With optB88-vdW, we obtain for substitutional Pb on the Sn site in Ca2SnO4 (dicalcium stannate) (Pbam) (sublattice concentration 1/4) (remark: doubtful: it includes the strain energy of another functional's geometry) an energy of substitution of 2.40 eV. Calculations on As substituting for Fe in hcp Fe (P63/mmc) (1 in 36) with MACE-MPA-0 (machine-learned potential) yield an energy of substitution of 0.31 eV.